Calculations on K6Si2O7 (No. 14) with r2SCAN yield an average QTAIM charge of K of 0.84 e, an average QTAIM charge of Si of 3.28 e and an average QTAIM charge of O of -1.66 e. With r2SCAN, we obtain for SnZnK2 (No. 63) an average QTAIM charge of K of 0.73 e, an average QTAIM charge of Zn of -0.27 e and an average QTAIM charge of Sn of -1.19 e. Calculations on Ho2Ru3Ge5 (Ibam) with r2SCAN yield an average QTAIM charge of Ho of 1.65 e, an average QTAIM charge of Ru of -0.75 e and an average QTAIM charge of Ge of -0.21 e. With r2SCAN, we obtain for EuSr2TeO6 (No. 14) an average QTAIM charge of Sr of 1.62 e, an average QTAIM charge of Eu of 1.68 e, an average QTAIM charge of Te of 3.25 e and an average QTAIM charge of O of -1.36 e.